First-principles data

Within LAK on r²SCAN geometries, an O atom (bonded to 1 In, 1 Ga and 2 Zn at 1.84 to 2.51 Å) in amorphous InGaZnO4 (defect-free, quenched sample 8) (remark: such values missed their lab check; a learned potential made the glass) is found to have a quadrupole coupling C_Q of ¹⁷O of 2.46 MHz.